First-principles data

Formula  Space group  Case  Theory  Result
MnFe3Co2  Cmmm  (100) surface, 7.9 Å film  PET-OMat-S (machine-learned potential)  surface energy 2.46 J/m²
HfS6SnZr  R3  atomically thin sheet, 1-layer slab  HSE06+D3  ionization potential 7.29 eV
La2O6ScTi  P21/c  -  r2SCAN meta-GGA  largest spin moment on one atom 0.651 μB
PtAg2Cu3  Pmmm  (110) surface, 4.4 Å film  HSE06 hybrid DFT  computed band gap 0.00 eV